First-principles data

We ran GGA-PBEsol on ZrSiO4 in P21/c (lattice fixed to that of GeSiO4) and found that its calculated direct band gap is 3.974 eV. We ran HSE on the lanthanum yttrium scandium oxide LaYSc2O6 in Cm (+0.75% [100] uniaxial strain) and found that its calculated direct band gap is 4.970 eV. When the scandium gallium aluminum oxide ScGa2AlO6 in R3 (-1.2% [0001] uniaxial strain) is calculated with GLLB-SC, the calculated direct band gap is 6.822 eV. When YLuO3 in I4/mcm (on the lattice of LaLuO3) is calculated with PBE0, the calculated direct band gap is 4.667 eV. When a sheet of In3SbTe6 is calculated with HSE, the calculated direct band gap is 1.068 eV. We ran GW (G0W0 from PBE) on the rubidium lithium selenide RbLiSe in F-43m and found that its calculated direct band gap is 3.547 eV. We ran PBE0 on the indium aluminum antimonide InAl5Sb6 in P3m1 and found that its calculated direct band gap is 2.210 eV. We ran WC on Cs4PbCTe in R3m and found that its calculated direct band gap is 0.930 eV. We ran DFT-LDA on BiSb3SeTe5 in R3m (+1.5% [001] uniaxial strain, lateral dimensions fixed) and found that its calculated direct band gap is 0.190 eV. We ran DFT-LDA on the lithium cadmium fluoride LiCdF3 in Pm-3m and found that its calculated direct band gap is 4.572 eV. We ran GW (G0W0 from PBE) on HfSiO4 in Cmmm (at 1.5 GPa) and found that its calculated direct band gap is 3.778 eV. When ZnCdGaSc3O8 in R3m (lattice fixed to that of ZnCdGaAl3O8) is calculated with PBE0+D3(BJ)-ATM, the calculated direct band gap is 6.082 eV. We ran GGA-PBEsol on rock-salt CaS in Fm-3m (at 2 GPa) and found that its calculated direct band gap is 2.942 eV. Measurements on CaS (NaCl type, Fm-3m) at ambient pressure find a smallest direct gap of 5.34 eV (single crystal, 2 K, direct gap at X point). We ran r²SCAN on In5GaAs6 in P-4m2 (at 1 GPa) and found that its calculated direct band gap is 0.215 eV. We ran WC on corundum-type Ga2O3 (-1.5% (0001) biaxial strain) and found that its calculated direct band gap is 3.103 eV. Experimentally, unstrained Ga2O3 (corundum, R-3c) has a smallest direct gap of 5.32 eV. We ran PBEsol+D3 on the magnesium lead fluoride Mg3PbF8 in Pm-3m and found that its calculated direct band gap is 4.921 eV.